Simulation summary

With DFT-r2SCAN, we obtain for orthorhombic FePtSi (Pnma, No. 62) a total magnetic moment per atom of 0.00 Bohr magnetons per atom. With r2SCAN+rVV10, we obtain for tetragonal Ba₃GaTe₄Cl (I4/mcm, No. 140) a Wulff-averaged surface energy of 0.46 J m-2, a Wulff shape flatness of 1, an elongation of the equilibrium morphology of 1.09, a particle sphericity from the Wulff construction of 0.94 and a 5 nm particle formation energy of -1.646 eV atom⁻¹. Calculations on orthorhombic Ba₃NTe (Cmcm, No. 63) with DFT-r2SCAN yield a mean atomic volume of 37.2 Å³ per atom. With DFT-r2SCAN, we obtain for MgCoSnO4 (Imma) a mean atomic volume of 11.5 Å³ per atom.